Q: What does r²SCAN+U give for strontium nickelate (SrNiO3) in Pbca, #61?
A: The modulus of rigidity is 51 GPa and the Young's modulus is 129 GPa.

Task: estimate the r²SCAN+rVV10 result for Cs2AgVS4 in Fddd, #70.
Answer: ρ 3.85 g/cc, energy above the convex hull of competing phases 16 meV/atom and cohesive energy 3.89 eV/atom